[r²SCAN] Pt2AuZn4 (Cmmm, orthorhombic): bulk modulus = 145 GPa
[r²SCAN] HgIn4Te3 (P2/c, monoclinic): bulk modulus = 35 GPa
[r²SCAN] Sc2UO6 (P-31m): bulk modulus = 186 GPa
[r²SCAN] Lu2InC (P63/mmc, hexagonal): bulk modulus = 81 GPa